compound & space group & case & functional & result \\
\hline
Ti$_2$BiKO$_6$ & Amm2, orthorhombic & on the lattice of KBiHf2O6 & PBEsol & mean nearest-neighbour distance 2.004 angstrom; average of the 6 shortest interatomic distances from the Ti site 2.085 angstrom \\
TiMgO$_3$ & R3c, rhombohedral & on the lattice of MgSiO3 & PBE & mean nearest-neighbour distance 1.828 angstrom; average of the 6 shortest interatomic distances from the Ti site 1.906 angstrom \\
CdI$_2$ & - & atomically thin sheet, +3% biaxial strain in its plane & PBEsol & mean nearest-neighbour distance 3.004 angstrom; thickness between the outermost atoms 3.303 angstrom; shortest center-to-vertex distance in the Cd coordination polyhedron 3.004 angstrom; maximum distance from Cd to its first-shell neighbors 3.004 angstrom \\
ScGaO$_3$ & C2/m, monoclinic & on the lattice of GaAlO3 & PBEsol & mean nearest-neighbour distance 1.917 angstrom; average of the 4 shortest interatomic distances from the Sc site 1.926 angstrom \\
ordered ZrSe$_{0.5}$Te$_{1.5}$ & P3m1, trigonal & on the lattice of Mo2SeTe3 & rVV10 & mean nearest-neighbour distance 2.820 angstrom; average of the 6 shortest interatomic distances from the Zr site 2.844 angstrom \\
AgAu6Mg5 & P3m1 & on the lattice of AgAu6In5 & PBEsol & mean nearest-neighbour distance 2.830 angstrom; average of the 12 shortest interatomic distances from the Mg site 3.106 angstrom \\
CuNi & Pmmn, orthorhombic & +1.5% biaxial strain in the (001) plane, other dimensions held & PBEsol & mean nearest-neighbour distance 2.467 angstrom; shortest center-to-vertex distance in the Ni coordination polyhedron 2.467 angstrom; maximum distance from Ni to its first-shell neighbors 2.565 angstrom \\
Ti$_2$HfBa$_3$O$_9$ & P4/mmm, tetragonal & on the lattice of Ba3HfZr2O9 & r2SCAN & mean nearest-neighbour distance 2.238 angstrom; average of the 6 shortest interatomic distances from the Ti site 2.078 angstrom \\